fluorinated bixbyite Y2O3(111) with 3.1 F/nm², top Y atom (originally bonded to 3 O and 3 F) carrying 3 NMe2 (the surface has 3 F fewer), 1.94 nm^2 surface supercell by r2SCAN+rVV10 (remark: a state may be metastable) -> Bader charge of the Y atom 2.18 e, total Bader charge of the ligands -2.32 e, outward displacement of the Y atom 0.24 Å, length of the Y atom's shortest bond to the surface 2.19 Å, number of the Y atom's remaining bonds to the surface 3